a free-standing (101) film of 8 cation layers cut from polar orthorhombic (Pca21) Hf0.5Zr0.5O2, polar axis c, Hf and Zr in alternate planes, with 4 H2O taken up on each face and 1 × (H⁺ taken off on the positive face and H⁺ added on the negative face) per 37 Å² cell
functional: one-shot HSE06 on r2SCAN+rVV10 orbitals and geometries
remark: not checked against measurements; the bare film is only metastable
cumulative H2O adsorption energy per cell on the initially bare film (negative if energetically favoured): -9.581 eV

a free-standing (011) film of 8 cation layers cut from polar orthorhombic (Pca21) ZrO2, polar axis c, with 1 H2O taken up on each face and 1 × (H⁺ taken off on the positive face and H⁺ added on the negative face) per 38 Å² cell
functional: PBEsol on r2SCAN+rVV10 geometries
remark: not checked against measurements; the bare film is only metastable
cumulative H2O adsorption energy per cell on the initially bare film (negative if energetically favoured): -4.014 eV

free-standing (100) slab of antipolar orthorhombic (Pbca) HfO2 with 6 cation layers, indexed on a 10.0 × 5.2 × 5.0 Å cell, with 2 × (O replaced by 2 F) on each face per 26 Å² cell
functional: one-shot HSE06 on r2SCAN+rVV10 orbitals and geometries
remark: not checked against measurements; the bare film is only metastable
total-energy change per oxygen atom of the bare film replaced by 2 F, with uptake of HF and release of H2O (exothermic if negative): -2.392 eV
ionisation energy minus that of the adsorbate-free film (taken from the bulk valence band edge, mean of both sides): -0.09 eV